First-principles data

* γ-InSe in R3m: r2SCAN+rVV10 mean linear thermal expansion (100 K) 7.6 ppm/K, mean linear thermal expansion (200 K) 9.6 ppm/K, mean linear thermal expansion (300 K) 10.1 ppm/K, mean linear thermal expansion (400 K) 10.3 ppm/K, mean linear thermal expansion (500 K) 10.4 ppm/K, mean linear thermal expansion (700 K) 10.4 ppm/K [experiment: InSe (phase not stated): linear thermal expansion coefficient = 12.4 10⁻⁶/K (along c, 300 K)]
* ZnInAlSe₄ in I4̄, No. 82: r2SCAN and r2SCAN+rVV10 electronic permittivity 6.27, ionic permittivity 3.14, refractive index 2.50, birefringence 0.030, reflectance below the gap 0.184, electronic polarisability 26.8 Å³ per formula unit
* Co₃B₇O₁₃I in R3c, No. 161, at 300 K: r2SCAN+U median free path (heat carriers) 60 nm, median speed (heat carriers) 3.3 km/s, median lifetime (heat carriers) 21 ps
* SrMnIrO₆ in P312, No. 149, at 300 K: r2SCAN+U lattice thermal conductivity within one 100 nm grain (a) 5.8 W/(m K), lattice thermal conductivity within one 100 nm grain (b) 5.8 W/(m K), lattice thermal conductivity within one 100 nm grain (c) 2.9 W/(m K)